Calculated properties

A substitutional sulfur impurity at the oxygen site in MgO (magnesium oxide) (Fm$\bar{3}$m) (under the most favourable growth conditions for the dopant, Δμ_S = 0 eV and Δμ_O = -2.6 eV relative to the elemental phases) was studied in r²SCAN with HSE06 band edges (remark: not checked against measurements), where its formation energy in the 0 charge state with the Fermi level at the valence band maximum equals 2.89 eV and its formation energy with the Fermi level at midgap equals 2.89 eV.

Interstitial Ta in wurtzite GaN (P63mc) (with the pure elements as reservoirs) was studied in HSE06 (remark: a lower state may be missing; a hybrid suits this metal reservoir poorly; not checked against measurements), where its formation energy in the +1 charge state with the Fermi level at the valence band maximum equals 6.49 eV.